First-principles data

r²SCAN gives Al₂Au₈Sc (space group C2/m) an ε′(633 nm) of -10 and an Im(ε) at 633 nm of 26. r2SCAN+rVV10 predicts that AuSbTe (space group P3m1) has an ε′(633 nm) of -32 and an Im(ε) at 633 nm of 23. r2SCAN+rVV10 gives Bi₅Y₆Te (space group C2/m) an ε′(633 nm) of 12 and an Im(ε) at 633 nm of 12. r²SCAN predicts that Pd₄BaSi₄ (space group I4/m) has an ε′(633 nm) of 17 and an Im(ε) at 633 nm of 19. r²SCAN predicts that CoVY₂Si₂C (space group Cm) has an ε′(633 nm) of 3.8 and an Im(ε) at 633 nm of 17. r²SCAN gives Ni₂Y₅Sb (space group I4/mcm) an ε′(633 nm) of -2.2 and an Im(ε) at 633 nm of 16. r²SCAN gives Hf2PtP2 (space group P63/mmc) an ε′(633 nm) of 5.0 and an Im(ε) at 633 nm of 21. r²SCAN predicts that Cr₃VHf₂ (space group R-3m) has an ε′(633 nm) of -4.6 and an Im(ε) at 633 nm of 34. r2SCAN+rVV10 predicts that Sn₅Te₆ (space group C2/m) has an ε′(633 nm) of -2.7 and an Im(ε) at 633 nm of 38. r²SCAN predicts that Pt₂Mg₈Ge (space group C2/m) has an ε′(633 nm) of -9.3 and an Im(ε) at 633 nm of 21. r²SCAN predicts that Pt₂CeCaAs₂ (space group P-3m1) has an ε′(633 nm) of 0.77 and an Im(ε) at 633 nm of 13. r²SCAN predicts that CuNi₅Fe₂ (space group I4/mmm) has an ε′(633 nm) of -8.4 and an Im(ε) at 633 nm of 28.